CaGeO₃ perovskite (Pnma) | r2SCAN | occupation n_4s per Ge atom: 0.6 | centroid of the occupied Ge 4s PDOS (E_VBM = 0): -7.92 eV | occupation n_4p per Ge atom: 1.0 | centroid of the occupied Ge 4p PDOS (E_VBM = 0): -4.86 eV | occupation n_2p per O atom: 5.2 | centroid of the occupied O 2p PDOS (E_VBM = 0): -2.18 eV
Sc6IrO12 (R-3) | r2SCAN | avg. Bader vol. (Sc): 8.5 Å3 | avg. Bader vol. (Ir): 10.6 Å3 | avg. Bader vol. (O): 12.8 Å3
K₂LaTe₄U (P2/m) | r²SCAN+rVV10 | effective DOS Nv (T = 300 K): 1.5e+20 cm^-3 | energy separation to the next valence band of the same spin: 0.04 eV | absolute energy difference between the majority- and minority-spin VBMs: 1.49 eV
CuNiZn₂ (P4/mmm) | r2SCAN | formation enthalpy: -0.2 eV per atom
K2LiIF6 (P-1) | r2SCAN | Li quadrupolar coupling magnitude: 0.526 MHz | highest nuclear quadrupole resonance frequency of lithium: 0.268 MHz | EFG Vzz (I): -219 ×10²¹ V/m² | I quadrupolar asymmetry parameter ηQ: 0.02 | I quadrupolar coupling magnitude: 3639 MHz | highest nuclear quadrupole resonance frequency of iodine: 1092 MHz
CaMgPt2Al (I-4m2) | r2SCAN | C11: 121 GPa | C12: 71.5 GPa | C13: 87.0 GPa | C33: 167 GPa | C44: 27.2 GPa | C66: 40.0 GPa
AlFrO₈S₂ (P3̄) | r2SCAN | DOS effective mass md* of the conduction band: 0.50 m_e | effective density of states in the conduction band at room temperature: 8.9e+18 cm^-3 | energy offset of the second conduction band from the first: 1.73 eV | hole effective mass: 5.4 m_e | DOS effective mass m*_DOS (holes): 8.2 m_e | effective DOS Nv (T = 300 K): 5.9e+20 cm^-3
Cu₃FeLi₄O₈ (R3̄m) | HSE06 | theoretical electronic band gap: 2.1 eV